As_Si at the NiSi2(001)/Si(001) interface, areal density 0.84 × 10¹⁴ cm⁻² by r²SCAN (remark: the Fermi level reaches a band edge; an idealized interface; this method failed its lab check) => shift of the electron barrier (doped less clean) -0.22 eV
film of cubic La2Hf2O7(110) on SiC(110) [F-43m] by r²SCAN+rVV10 with HSE06 band edges => valence offset (film less substrate) -1.37 eV, conduction offset (film less substrate) 2.31 eV
PtS2 on ZrNBr by r²SCAN+rVV10 with HSE06 band edges (remark: this method failed a lab check: barrier for holes) => hole barrier from the lower sheet into the upper -0.124 eV
CoAl(110) in contact with LiCl(001) (rock salt type) by r²SCAN+rVV10 with HSE06 band edges => electron barrier 4.18 eV
film of tetragonal CdZnTe2(001) [zincblende (100)] on cubic GaSb(100), lattice match 2 by r²SCAN+rVV10 with dielectric-dependent hybrid r²SCAN band edges (remark: not checked against measurements) => valence offset (film less substrate) -0.67 eV, conduction offset (film less substrate) 0.57 eV
crystalline HfC on amorphous HfSiO4 by r²SCAN with HSE06 band edges (remark: a learned potential made the glass; doubtful) => hole barrier 4.105 eV
Sc2Zn2O5 deposited on GaN by r²SCAN (remark: a learned potential made the glass) => insulator density 4.424 g/cm³, insulator's optical permittivity 4.019
I-42d MgGeP2(100) on I-42d MgGeAs2(100), fit 3 by HSE06 (remark: not checked against measurements) => valence offset (film less substrate) -0.46 eV, conduction offset (film less substrate) 0.10 eV